Computed values

wurtzite AlN (P63mc), Y on Al's site next to Zn on Al's site; DFT-HSE06 (remark: shallow levels aren't counted); maximum stable charge 1 e; most negative stable charge state -1 e
ternary skutterudite Co2Ge3Te3, H_i center, in the growth that favours it most; r2SCAN with HSE06 band edges; ΔE_f(q = +1) with the Fermi energy at the VBM 0.81 eV; ΔE_f(q = -1) with the Fermi energy at the VBM 1.81 eV
MgCdTe2 (R3m), Cd on Te's site, site 3a at 0 0 0.88, in the growth that favours it most; r2SCAN+rVV10 with HSE06 band edges; ΔE_f(q = +2) with the Fermi energy at the VBM 0.26 eV; ΔE_f(q = +1) with the Fermi energy at the VBM 1.25 eV; ΔE_f(q = 0) with the Fermi energy at the VBM 2.27 eV; ΔE_f(q = -1) with the Fermi energy at the VBM 4.24 eV; ΔE_f(q = -2) with the Fermi energy at the VBM 6.68 eV; ΔE_f(q = -3) with the Fermi energy at the VBM 9.46 eV
monoclinic ordered BeGeAs0.5P1.5 (C2), P_As center, in the growth that favours it most; r2SCAN with HSE06 band edges; midgap formation energy -0.04 eV